First-principles data

Formula  Space group  Functional  Remark  Calculated VBM–CBM gap [eV]
V3PtB4  Pmmm, no. 47  r2SCAN  -  0.0
LiPbPuCl6  P-31c, no. 163  HSE06  -  3.5
PtSnP  P2_1/c, no. 14  HSE06  -  0.1
SrHfP2  R3m, no. 160  HSE06  -  0.0
CsTl2RhF6  P2_1/c, no. 14  r2SCAN  -  2.4
C16H12ClNO3  P-1, no. 2  HSE06  -  3.4
Rb2Zn(N3)4  Pca2_1, no. 29  HSE06  -  5.3
Li2PmSmSe4  P2/m, no. 10  HSE06  4f levels left out  2.2
Na3Pd3IrO8  C2/m, no. 12  r2SCAN  -  0.3
Sr2BiInSe5  Cmc21  r2SCAN+rVV10  -  1.5
C12H14O16Zn3  P-1  r2SCAN+rVV10  -  5.1
RaRh2O6  P-31m, no. 162  HSE06  -  1.4